Computed values

According to r2SCAN+D3(BJ)-ATM+SOC, Pt$_5$Sn$_2$ (P4/mmm, no. 123) has a DOS within ~0.4 eV of E$_F$ of 0.273 states/eV per atom.